First-principles data

Within r2SCAN meta-GGA, WC-type VC ((0001) plane strained biaxially by -1%) is found to have a net spin moment of 0.40 μB/atom. ordered CdSe0.25Te0.75 (space group No. 156) (ε_biax = +2% in the (0001) plane, all other strains zero) was studied in DFT (PBEsol), where its CBM effective mass equals 0.04 mₑ. Within DFT (PBE), PbNbO3 (space group No. 221) is found to have a bulk modulus B0 of 179 GPa. Within DFT-LDA, Pd2ScHg (space group No. 225) (remark: doubtful: the cell is unstable against strain in DFT) is found to have a single-crystal elastic constant C11 of 138.8 GPa, a single-crystal elastic constant C12 of 162.9 GPa and a single-crystal elastic constant C44 of 67.29 GPa. Within DFT (PBE), ordered Ba0.5Sr0.5TiO3 (space group No. 123) (P4/mmm ordering, 33% unlike pairs) is found to have an average volume per atom of 12.7 Å³/atom. Within PBE+D3(BJ), InSe (space group No. 160) is found to have an average volume per atom of 29.0 Å³/atom. Within WC, HfNbTi2O8 (space group No. 35) ([100]–[001] shear strain: +4.5%) is found to have a largest local magnetic moment (spin contribution) of 0.212 μB. Within rev-vdW-DF2, ordered PbS0.5Se0.5 (space group No. 166) is found to have a formation energy from the elements of -0.62 eV/atom. wurtzite AlSb (space group P63mc) (+2.4% biaxial strain in the (0001) plane) was studied in GW (G0W0 from PBE), where its computed min. direct gap equals 1.014 eV. In experiments on unstrained AlSb (phase not stated), the smallest direct gap is 2.3 eV (0 K, at zone centre). Within DFT-LDA, K2CuF4 (space group I4/mmm) (remark: not the ground state; doubtful) is found to have a N(E) within ~0.4 eV of EF of 0.360 states/eV per atom. Within DFT-LDA, ordered In0.8Ga0.2Sb0.2As0.8 (space group No. 107) (remark: doubtful: it relaxed to a cell whose proportions differ from the given one's by over 8%) is found to have a N(E) within ~0.2 eV of EF of 0.551 states/eV per atom. Within PBE+D3(BJ), ordered W0.5Mo0.5SeTe (space group No. 156) ((0001) plane strained biaxially by +2.25%) (remark: doubtful) is found to have a CBM effective mass of 0.54 mₑ. TiGeSi2N4O2 (space group No. 1) (-1% axial strain in the [010] direction) was studied in DFT (PBE), where its ΔE vs. the undeformed cell equals 0.650 meV atom⁻¹ and its uniaxial stress σ (positive in tension) equals -1.459 GPa. ordered PbS0.25Se0.25Te0.5 (space group No. 12) (+1.5% axial strain in the [100] direction) was studied in GFN1-xTB (tight binding), where its ΔE vs. the undeformed cell equals 0.964 meV atom⁻¹ and its uniaxial stress σ (positive in tension) equals 0.781 GPa. Within DFT (PBEsol), Fe2Co3Ni3 (space group No. 99) ((110) plane strained biaxially by +1.5%) is found to have a N(E) within ~0.2 eV of EF of 0.830 states/eV per atom, a spin polarization near the Fermi level of -57.80 %, a largest local magnetic moment (spin contribution) of 2.700 μB, a ΔE vs. the undeformed cell of 6.087 meV atom⁻¹ and an average in-plane stress (tensile positive) of 6.184 GPa. Within r2SCAN meta-GGA, CuIn4 (space group I4/mmm) is found to have a formation energy from the elements of 0.06 eV/atom. gamma-WO3 ([010]–[100] shear strain: +3.6%) was studied in r2SCAN meta-GGA (remark: doubtful: the cells may differ in a second way, such as a distortion that only some of them made, so their differences needn't come from the stated change), where its direction-averaged hole mass mh (harmonic mean) equals 1.815 mₑ. Within DFT (PBEsol), ScBi2FeO6 (space group R3) (-0.5% biaxial strain in the (0001) plane) is found to have a unit-cell edge length a of 5.615 angstrom, a lattice parameter c of 14.13 angstrom, a ρ_calc of 7.935 g/cc, an average nearest-neighbor distance of 2.057 angstrom, a smallest first-neighbour distance of oxygen of 1.951 angstrom and a maximum first-shell bond length around oxygen of 2.470 angstrom. Within HSE06 hybrid DFT, ordered ScIn0.5Ga0.5Se3 (space group No. 146) ((0001) plane strained biaxially by +1%) is found to have a computed band gap Eg of 1.62 eV. Within rev-vdW-DF2, GePbCSn (space group No. 156) is found to have a ρ_calc of 7.367 g/cc, an average nearest-neighbor distance of 2.454 angstrom, a unit-cell edge length a of 3.639 angstrom, a lattice parameter c of 16.14 angstrom and a Pb-site bond distance averaged over the first neighbor shell of 2.773 angstrom. Within DFT (PBE), InAgO (space group No. 123) (constrained to the InNaO lattice) is found to have a N(E) within ~0.2 eV of EF of 0.202 states/eV per atom and a mean magnitude of the group velocity on the Fermi surface of 5.866 10⁵ m/s. Within DFT (PBEsol), InGa3Al2N6 (space group No. 156) ((11-20) plane strained biaxially by +1%) is found to have a CBM effective mass of 0.19 mₑ. Within EAM (force field), WMo2 (space group No. 164) (+1.2% axial strain in the [0001] direction) is found to have an average volume per atom of 15.9 Å³/atom. Within DFT (PBE), KHgSb (space group P63/mmc) (remark: without LO-TO splitting) is found to have a maximum zone-center phonon frequency (no LO-TO splitting) of 120 1/cm. ordered Mg0.5Zn0.5Se (space group No. 186) was studied in DFT (PBE), where its formation energy from the elements equals -0.97 eV/atom. SnO2 (space group Fd-3m) was studied in DFT (PBEsol), where its relative permittivity εr (electronic contribution, averaged over directions) equals 2.822, its isotropically averaged refractive index n(λ → ∞) equals 1.680 and its optical birefringence (extraordinary minus ordinary) equals 0.000. When SnO2 (P42/mnm) is measured, the refractive index is 2.1. When SnO2 (cassiterite, P42/mnm) is measured, the size of the birefringence is 0.096 (at 589 nm, mean value, natural mineral). When SnO2 (rutile, P42/mnm) is measured, the electronic permittivity is 4 (directional average). Within DFT (PBEsol), Li3Cu4NbO8 (space group C2/m) is found to have a N(E) within ~0.4 eV of EF of 0.249 states/eV per atom, a spin polarization near the Fermi level of 1.18 % and a largest local magnetic moment (spin contribution) of 0.531 μB. ordered CuS0.8Te0.2 (space group No. 8) was studied in DFT (PBEsol), where its formation energy from the elements equals -0.17 eV/atom. Co3NiTe4 (space group P2/m) (on the lattice of Co3PdTe4) was studied in DFT (PBE), where its net spin moment equals 0.19 μB/atom. Mn3Co3Sn2 (space group No. 115) ((001) plane strained biaxially by -0.8%) was studied in DFT (PBEsol), where its ε⊥ (normal to the (001) plane) equals 0.925 %. ordered Sc0.5In0.5N (space group No. 12) was studied in DFT (PBE) (remark: doubtful: it includes the strain energy of another functional's geometry), where its formation energy from the elements equals -0.74 eV/atom. Within DFT (PBE), YSc2N3 (space group No. 164) is found to have a N(EF) of 0.013 states/eV per atom.